Calculated properties

## normally bonded Si-Si pair near the interface between SiO$_2$ and the (001) face of Si$_{0.75}$Ge$_{0.25}$ constrained to the Si in-plane lattice parameter, 1.6 Å into the Si0.75Ge0.25 from interface 1, total charge 0, reaction: Si-Si + HCl → Si-Cl + H-Si
r²SCAN results
remark: one path at one site in one model; not checked against measurements
energy change from the isolated neutral site and gaseous HCl to the initial state: 0.52 eV
relative energy of the final state (zero: separated neutral site and HCl gas molecule): 0.99 eV

## regular Zn–O bond near the interface between amorphous InGaZnO$_4$ and amorphous SiO$_2$ on top of it, 0.6 Å into the amorphous SiO2 from interface 1, total charge 0, reaction: Zn-O + HCl → Zn-Cl + H-O
HISS results
remark: one path at one site in one model; not checked against measurements
energy change from the isolated neutral site and gaseous HCl to the initial state: 0.09 eV
apparent reaction barrier measured from the isolated neutral site and gaseous HCl: 2.69 eV
relative energy of the final state (zero: separated neutral site and HCl gas molecule): 2.25 eV

## ordinary bond between two Si atoms close to where nitrided SiO$_2$ meets the (001) face of silicon, 1.2 Å into the Si from interface 1, total charge 0, reaction: Si-Si + HCl → Si-Cl + H-Si
HSE06 results
remark: one path at one site in one model; not checked against measurements
energy change from the isolated neutral site and gaseous HCl to the initial state: 0.04 eV
relative energy of the final state (zero: separated neutral site and HCl gas molecule): 0.13 eV